LaO6PtSb (P-31c) by r2SCAN meta-GGA (remark: doubtful) => harmonic mean of the directional hole effective masses 2.847 m₀
Hg3Se4Sn (I-42m), under uniaxial strain of +1% in the [100] direction by r2SCAN meta-GGA => strain-induced change in total energy 0.093 meV/atom, uniaxial tensile stress (negative in compression) 0.113 GPa